1. ordered BaTe0.5S0.5 [R-3m, No. 166]: r2SCAN+rVV10 single-crystal elastic constant C11 65.5 GPa, single-crystal elastic constant C12 21.5 GPa, single-crystal elastic constant C13 28.6 GPa, single-crystal elastic constant C33 58.1 GPa, single-crystal elastic constant C44 31.1 GPa, single-crystal elastic constant C14 10.7 GPa